DFT results

Formula & Symmetry & Case & Theory & Remark & Result \\
\hline
C15 HfMo2 & - & DFT-r2SCAN optimised crystal structure & r2SCAN + Boltzmann transport with a constant mean free path & this method missed its lab check; the bands' parts of the mean Hall coefficient nearly cancel, so unequal scattering could change even its sign & weak-field ordinary Hall coefficient at 295 K 0.043 ×10⁻¹⁰ m³/C \\
rhombohedral Ba2Mg17 & R-3m & DFT-r2SCAN optimised crystal structure & LAK + Boltzmann transport with a constant relaxation time & the same calculation in r2SCAN missed its lab check on Hall coefficients for a constant mean free path & weak-field ordinary Hall coefficient at 295 K with the magnetic field along the a axis 1.64 ×10⁻¹⁰ m³/C; initial slope dρ_H/dB of the ordinary Hall resistivity at 295 K for B ∥ c (negative if electron-like) 4.92 ×10⁻¹⁰ m³/C; ordinary RH at 295 K (low-field limit, directional average, negative if electron-like) 2.73 ×10⁻¹⁰ m³/C \\
Ti2C & Fd-3m & r2SCAN structure & LAK + Boltzmann transport with a constant mean free path & the same calculation in r2SCAN missed its lab check & weak-field ordinary Hall coefficient at 295 K 5.08 ×10⁻¹⁰ m³/C \\
rock-salt lutetium bismuthide & Fm-3m & DFT-r2SCAN optimised crystal structure & r2SCAN with spin–orbit coupling + Boltzmann transport with a constant mean free path & the same calculation in r2SCAN missed its lab check; without dispersion, so weakly bound layers or chains may lie too far apart; the mean Hall coefficient's sign depends on the scattering that is assumed & weak-field ordinary Hall coefficient at 295 K -11.9 ×10⁻¹⁰ m³/C \\
hexagonal YPdTl & P-62m & DFT-r2SCAN optimised crystal structure & LAK + Boltzmann transport with a constant relaxation time & the same calculation in r2SCAN missed its lab check on Hall coefficients for a constant mean free path; a component's sign depends on the scattering that is assumed; so anisotropic that a polycrystal's value can lie far from the mean & weak-field ordinary Hall coefficient at 295 K with the magnetic field along the a axis 1.99 ×10⁻¹⁰ m³/C; initial slope dρ_H/dB of the ordinary Hall resistivity at 295 K for B ∥ c (negative if electron-like) 16.5 ×10⁻¹⁰ m³/C; ordinary RH at 295 K (low-field limit, directional average, negative if electron-like) 6.83 ×10⁻¹⁰ m³/C \\
orthorhombic CaAuSn & Imm2 & r²SCAN geometry, a < b < c setting & r2SCAN with spin–orbit coupling + Boltzmann transport with a constant relaxation time & the same calculation in r2SCAN missed its lab check on Hall coefficients for a constant mean free path; a component's sign depends on the scattering that is assumed; so anisotropic that a polycrystal's value can lie far from the mean & weak-field ordinary Hall coefficient at 295 K with the magnetic field along the a axis 3.38 ×10⁻¹⁰ m³/C; low-field ordinary Hall constant at 295 K for a field applied along the b direction (positive if hole-like) 32.1 ×10⁻¹⁰ m³/C; initial slope dρ_H/dB of the ordinary Hall resistivity at 295 K for B ∥ c (negative if electron-like) 1.98 ×10⁻¹⁰ m³/C; ordinary RH at 295 K (low-field limit, directional average, negative if electron-like) 12.5 ×10⁻¹⁰ m³/C \\
orthorhombic ScGe2 (scandium digermanide) & Cmcm & r2SCAN-optimized geometry with lattice parameters c < a < b & r2SCAN with spin–orbit coupling + Boltzmann transport with a constant relaxation time & the same calculation in r2SCAN missed its lab check on Hall coefficients for a constant mean free path; a component's sign depends on the scattering that is assumed; so anisotropic that a polycrystal's value can lie far from the mean & weak-field ordinary Hall coefficient at 295 K with the magnetic field along the a axis 0.139 ×10⁻¹⁰ m³/C; low-field ordinary Hall constant at 295 K for a field applied along the b direction (positive if hole-like) -0.368 ×10⁻¹⁰ m³/C; initial slope dρ_H/dB of the ordinary Hall resistivity at 295 K for B ∥ c (negative if electron-like) 1.36 ×10⁻¹⁰ m³/C; ordinary RH at 295 K (low-field limit, directional average, negative if electron-like) 0.377 ×10⁻¹⁰ m³/C \\
tetragonal pentamolybdenum trisilicide & - & DFT-r2SCAN optimised crystal structure & LAK + Boltzmann transport with a constant relaxation time & the same calculation in r2SCAN missed its lab check on Hall coefficients for a constant mean free path & weak-field ordinary Hall coefficient at 295 K with the magnetic field along the a axis -1.11 ×10⁻¹⁰ m³/C; initial slope dρ_H/dB of the ordinary Hall resistivity at 295 K for B ∥ c (negative if electron-like) 2.82 ×10⁻¹⁰ m³/C; ordinary RH at 295 K (low-field limit, directional average, negative if electron-like) 0.202 ×10⁻¹⁰ m³/C \\
tetragonal Mg2Ir5BeB2 & P4/mbm & DFT-r2SCAN optimised crystal structure & r2SCAN with spin–orbit coupling + Boltzmann transport with a constant relaxation time & the same calculation in r2SCAN missed its lab check on Hall coefficients for a constant mean free path; may not be converged; so anisotropic that a polycrystal's value can lie far from the mean & weak-field ordinary Hall coefficient at 295 K with the magnetic field along the a axis 0.677 ×10⁻¹⁰ m³/C; initial slope dρ_H/dB of the ordinary Hall resistivity at 295 K for B ∥ c (negative if electron-like) 7.14 ×10⁻¹⁰ m³/C; ordinary RH at 295 K (low-field limit, directional average, negative if electron-like) 2.83 ×10⁻¹⁰ m³/C \\
monoclinic ordered Zr0.5Ti0.5Te2 & P2/m & r2SCAN-relaxed structure, b < c < a & HSE06 + Boltzmann transport with a constant relaxation time & the same calculation in r2SCAN missed its lab check on Hall coefficients for a constant mean free path; without dispersion, so weakly bound layers or chains may lie too far apart; so anisotropic that a polycrystal's value can lie far from the mean & ordinary RH at 295 K (low-field limit, directional average, negative if electron-like) 6.86 ×10⁻¹⁰ m³/C \\
orthorhombic LaSn & Cmcm & lattice parameters ordered b > a > c & r2SCAN + Boltzmann transport with electron-phonon scattering & this method missed its lab check on Hall coefficients for a constant mean free path; so anisotropic that a polycrystal's value can lie far from the mean & weak-field ordinary Hall coefficient at 295 K with the magnetic field along the a axis 2.76 ×10⁻¹⁰ m³/C; low-field ordinary Hall constant at 295 K for a field applied along the b direction (positive if hole-like) 9.37 ×10⁻¹⁰ m³/C; initial slope dρ_H/dB of the ordinary Hall resistivity at 295 K for B ∥ c (negative if electron-like) 6.28 ×10⁻¹⁰ m³/C; ordinary RH at 295 K (low-field limit, directional average, negative if electron-like) 6.14 ×10⁻¹⁰ m³/C; phonon-limited μH at 295 K (from directional averages) 9.6 cm2/V·s \\
tetragonal InBi (indium bismuthide) & P4/nmm & - & RPBE + Boltzmann transport with electron-phonon scattering & the same calculation in r2SCAN missed its lab check on Hall coefficients for a constant mean free path; without dispersion, so weakly bound layers or chains may lie too far apart; the functionals disagree on the Hall coefficient's sign & weak-field ordinary Hall coefficient at 295 K with the magnetic field along the a axis 1.39 ×10⁻¹⁰ m³/C; initial slope dρ_H/dB of the ordinary Hall resistivity at 295 K for B ∥ c (negative if electron-like) -0.050 ×10⁻¹⁰ m³/C; ordinary RH at 295 K (low-field limit, directional average, negative if electron-like) 0.912 ×10⁻¹⁰ m³/C; phonon-limited μH at 295 K (from directional averages) 2.3 cm2/V·s \\
Nb2CS2 & R-3m & r2SCAN structure & LAK + Boltzmann transport with a constant mean free path & the same calculation in r2SCAN missed its lab check; without dispersion, so weakly bound layers or chains may lie too far apart; the mean Hall coefficient's sign depends on the scattering that is assumed; so anisotropic that a polycrystal's value can lie far from the mean & weak-field ordinary Hall coefficient at 295 K with the magnetic field along the a axis 1.90 ×10⁻¹⁰ m³/C; initial slope dρ_H/dB of the ordinary Hall resistivity at 295 K for B ∥ c (negative if electron-like) -4.91 ×10⁻¹⁰ m³/C; ordinary RH at 295 K (low-field limit, directional average, negative if electron-like) -0.371 ×10⁻¹⁰ m³/C \\
tetragonal Ta3B2 & P4/mbm & DFT-r2SCAN optimised crystal structure & r2SCAN + Boltzmann transport with a constant relaxation time & this method missed its lab check on Hall coefficients for a constant mean free path & weak-field ordinary Hall coefficient at 295 K with the magnetic field along the a axis 1.73 ×10⁻¹⁰ m³/C; initial slope dρ_H/dB of the ordinary Hall resistivity at 295 K for B ∥ c (negative if electron-like) 4.01 ×10⁻¹⁰ m³/C; ordinary RH at 295 K (low-field limit, directional average, negative if electron-like) 2.49 ×10⁻¹⁰ m³/C \\
B20 AuBe & - & DFT-r2SCAN optimised crystal structure & LAK + Boltzmann transport with a constant mean free path & the same calculation in r2SCAN missed its lab check; the mean Hall coefficient's sign depends on the scattering that is assumed & weak-field ordinary Hall coefficient at 295 K 4.13 ×10⁻¹⁰ m³/C \\
hexagonal LuAgSn & P6_3mc & DFT-r2SCAN optimised crystal structure & LAK + Boltzmann transport with a constant relaxation time & the same calculation in r2SCAN missed its lab check on Hall coefficients for a constant mean free path; the mean Hall coefficient's sign depends on the scattering that is assumed; so anisotropic that a polycrystal's value can lie far from the mean & weak-field ordinary Hall coefficient at 295 K with the magnetic field along the a axis 15.4 ×10⁻¹⁰ m³/C; initial slope dρ_H/dB of the ordinary Hall resistivity at 295 K for B ∥ c (negative if electron-like) 26.8 ×10⁻¹⁰ m³/C; ordinary RH at 295 K (low-field limit, directional average, negative if electron-like) 19.2 ×10⁻¹⁰ m³/C \\
tetragonal La3Ta2N6 & I4/mmm & DFT-r2SCAN optimised crystal structure & LAK + Boltzmann transport with a constant relaxation time & the same calculation in r2SCAN missed its lab check on Hall coefficients for a constant mean free path; so anisotropic that a polycrystal's value can lie far from the mean; numerically unsure, as it hardly conducts in one direction & weak-field ordinary Hall coefficient at 295 K with the magnetic field along the a axis -9.06 ×10⁻¹⁰ m³/C; initial slope dρ_H/dB of the ordinary Hall resistivity at 295 K for B ∥ c (negative if electron-like) -14.1 ×10⁻¹⁰ m³/C; ordinary RH at 295 K (low-field limit, directional average, negative if electron-like) -10.7 ×10⁻¹⁰ m³/C \\
fluorite-type ScH2 & Fm-3m & r2SCAN structure & PBEsol + Boltzmann transport with a constant mean free path & the same calculation in r2SCAN missed its lab check & weak-field ordinary Hall coefficient at 295 K 0.281 ×10⁻¹⁰ m³/C \\
cubic La3GaBr3 & Pm-3m & DFT-r2SCAN optimised crystal structure & r2SCAN with spin–orbit coupling + Boltzmann transport with a constant mean free path & the same calculation in r2SCAN missed its lab check; without dispersion, so weakly bound layers or chains may lie too far apart & weak-field ordinary Hall coefficient at 295 K -10.9 ×10⁻¹⁰ m³/C \\
tetragonal Zr2Ni2In & P4/mbm & DFT-r2SCAN optimised crystal structure & r2SCAN + Boltzmann transport with a constant mean free path & this method missed its lab check; so anisotropic that a polycrystal's value can lie far from the mean & weak-field ordinary Hall coefficient at 295 K with the magnetic field along the a axis 1.20 ×10⁻¹⁰ m³/C; initial slope dρ_H/dB of the ordinary Hall resistivity at 295 K for B ∥ c (negative if electron-like) 8.65 ×10⁻¹⁰ m³/C; ordinary RH at 295 K (low-field limit, directional average, negative if electron-like) 3.68 ×10⁻¹⁰ m³/C \\
Li7Pb2 & P-3m1 & r2SCAN structure & r2SCAN with spin–orbit coupling + Boltzmann transport with a constant mean free path & the same calculation in r2SCAN missed its lab check; so anisotropic that a polycrystal's value can lie far from the mean & weak-field ordinary Hall coefficient at 295 K with the magnetic field along the a axis 7.92 ×10⁻¹⁰ m³/C; initial slope dρ_H/dB of the ordinary Hall resistivity at 295 K for B ∥ c (negative if electron-like) 11.3 ×10⁻¹⁰ m³/C; ordinary RH at 295 K (low-field limit, directional average, negative if electron-like) 9.05 ×10⁻¹⁰ m³/C \\
hexagonal YAuGe & P6_3mc & DFT-r2SCAN optimised crystal structure & HSE06 + Boltzmann transport with a constant relaxation time & the same calculation in r2SCAN missed its lab check on Hall coefficients for a constant mean free path; its Fermi surface is small, so slight doping could change this greatly; the mean Hall coefficient's sign depends on the scattering that is assumed; so anisotropic that a polycrystal's value can lie far from the mean & weak-field ordinary Hall coefficient at 295 K with the magnetic field along the a axis 247 ×10⁻¹⁰ m³/C; initial slope dρ_H/dB of the ordinary Hall resistivity at 295 K for B ∥ c (negative if electron-like) 272 ×10⁻¹⁰ m³/C; ordinary RH at 295 K (low-field limit, directional average, negative if electron-like) 256 ×10⁻¹⁰ m³/C \\
alpha′-Ag3In & - & - & RPBE + Boltzmann transport with electron-phonon scattering & the same calculation in r2SCAN missed its lab check on Hall coefficients for a constant mean free path & weak-field ordinary Hall coefficient at 295 K -0.418 ×10⁻¹⁰ m³/C; phonon-limited Hall mobility μH at 295 K 6.1 cm2/V·s \\
rhombohedral Ni2AuSn4 & R-3m & DFT-r2SCAN optimised crystal structure & PBEsol + Boltzmann transport with a constant mean free path & the same calculation in r2SCAN missed its lab check; the mean Hall coefficient's sign depends on the scattering that is assumed; so anisotropic that a polycrystal's value can lie far from the mean & weak-field ordinary Hall coefficient at 295 K with the magnetic field along the a axis -0.092 ×10⁻¹⁰ m³/C; initial slope dρ_H/dB of the ordinary Hall resistivity at 295 K for B ∥ c (negative if electron-like) 0.246 ×10⁻¹⁰ m³/C; ordinary RH at 295 K (low-field limit, directional average, negative if electron-like) 0.021 ×10⁻¹⁰ m³/C \\